Calculated properties

[PET-OMat-S (machine-learned potential)] ZrHf3Li2N6 in Cm, no. 8: polycrystalline transverse sound velocity = 2.912 km/s, θD^el = 424.6 K
[DFT-LDA] AlZn2MgCa in I-4m2, no. 119, (1 0 0) surface plane, d_slab = 10.5 Å: work function = 3.77 eV
[DFT (PBEsol)] Pd13Pt2 in P-1, no. 2, neutral palladium monovacancy (V_Pd) (site 1 of 7), cell size N_atoms = 30: mean density of states in a window of roughly ±0.4 eV centred on EF = 1.657 states/eV per atom
[DFT-LDA] Al3GaPAs3 in P3m1, no. 156, neutral gallium monovacancy (V_Ga), cell size N_atoms = 32 (remark: doubtful): total spin magnetic moment of the cell = 1.065 μ_B